First-principles data

* LiBa2N (P42/nmc), (110) surface, ending in LiBa over N: r2SCAN+rVV10 vertical relaxation of surface barium (negative towards the centre of the slab) 0.07 Å, vertical relaxation of surface lithium (negative towards the centre of the slab) -0.12 Å
* KNaGdNbO$_5$ (#129), (100) slab, top layer 2 O, then KNaGdNbO: r²SCAN surface energy γ 0.83 J/m²